formula & space group & system & method & vacuum work function [eV] \\
\hline
tetragonal Hf₂MnIn & P4/mmm, No. 123 & (110) facet, 6.6-Å-thick slab & r²SCAN & 4.5 \\
tetragonal Mg₂Pd & I4/mcm, No. 140 & (100) facet, 6.3-Å-thick slab & HSE06 & 3.3 \\